Crystal & Space group & Method & Remark & Formation energy from the elements [eV per atom] \\
\hline
Bi2Sc3V3 & Amm2 & GGA-PBEsol & doubtful: it includes the strain energy of another functional's geometry & 0.04 \\